According to ωB97M(2)//PBE0-D3(BJ), the gas-phase reaction Pt(CH3)3Cp → Pt(CH3)Cp + C2H6 (remark: not checked against measurements; a ground state's spin is unsure) has a molar reaction enthalpy at 298 K of 108.3 kJ mol⁻¹.
At the optB88-vdW//PBE0-D3(BJ) level, the gas-phase reaction AlH2Cl → AlCl + H2 (remark: not checked against measurements) shows a molar reaction enthalpy at 298 K of 54.7 kJ mol⁻¹.